When the (10-10) surface of Zr6PdSe2 [P-62m] (6.4 Å film) is calculated with HSE06 (remark: doubtful: it includes the strain energy of another functional's geometry), the γ_surf is 1.40 J/m^2. We ran vdW-DF2 on the (010) facet of HfTi2VO8 (hafnium titanium vanadium oxide) [Immm] (9.8 Å film) (remark: doubtful: it includes the strain energy of another functional's geometry) and found that its γ_surf is 0.61 J/m^2. When the (100) facet of PuOs2Si2 (plutonium osmium silicide) [I4/mmm] (4.1 Å film) is calculated with r2SCAN (remark: doubtful: it includes the strain energy of another functional's geometry), the γ_surf is 2.34 J/m^2. We ran r2SCAN+SOC on the (001) surface of Au4Sn2Bi3 [C2/m] (8.1 Å film) (remark: doubtful: it includes the strain energy of another functional's geometry) and found that its γ_surf is 0.31 J/m^2. We ran CHGNet 0.3.0 (machine-learned potential) on the (100) facet of YFe2Ge2 (yttrium iron germanide) [I4/mmm] (3.9 Å film) and found that its γ_surf is 0.99 J/m^2. When the (110) facet of Pt-Cu compound Pt5Cu [P4/mmm] (3.9 Å film) is calculated with LDA (remark: doubtful: it includes the strain energy of another functional's geometry), the γ_surf is 2.45 J/m^2. When the (110) surface of ZrCd [P4/nmm] (6.5 Å film) is calculated with LDA (remark: doubtful: it includes the strain energy of another functional's geometry), the γ_surf is 1.61 J/m^2. We ran r2SCAN+SOC on the (11-20) facet of InAl3P2Sb2 [R3m] (10.5 Å film) (remark: doubtful: it includes the strain energy of another functional's geometry) and found that its γ_surf is 0.62 J/m^2. When the (110) facet of Ca3CuN2O [P4/mmm] (4.9 Å film) is calculated with BEEF-vdW (remark: doubtful: it includes the strain energy of another functional's geometry), the γ_surf is 0.66 J/m^2. We ran r2SCAN on the (100) surface of Rb5Cl4I [C2/m] (13.6 Å film) and found that its γ_surf is 0.25 J/m^2. We ran LDA on the (010) facet of barium titanate [C2/c] (10.8 Å film) (remark: doubtful: it includes the strain energy of another functional's geometry) and found that its γ_surf is 0.77 J/m^2. When the (100) surface of Au2SnBi [Pmmn] (4.4 Å film) is calculated with PBEsol, the γ_surf is 0.64 J/m^2. When the (010) surface of Zr3C2O [C2/m] (4.9 Å film) is calculated with HSE06 (remark: doubtful: it includes the strain energy of another functional's geometry), the γ_surf is 2.50 J/m^2. We ran HISS on the (010) facet of V-Pd compound V5Pd [C2/m] (9.1 Å film) (remark: doubtful: it includes the strain energy of another functional's geometry) and found that its γ_surf is 2.84 J/m^2. We ran PBEsol on the (001) facet of Mn-Ni compound MnNi2 [I4_1/amd] (10.8 Å film) and found that its γ_surf is 2.43 J/m^2. When the (001) facet of gallium tantalate [C2/m] (19.1 Å film) is calculated with PBEsol, the γ_surf is 0.52 J/m^2.